{"compound": "OSiO adsorbed on Ru(0001)", "method": "rev-vdW-DF2", "shortest O-Ru distance (adsorbate O, surface Ru) [angstrom]": 2.07, "shortest Si-Ru distance (adsorbate Si, surface Ru) [angstrom]": 2.37, "intramolecular O–Si bond length of the adsorbed species [angstrom]": 1.64}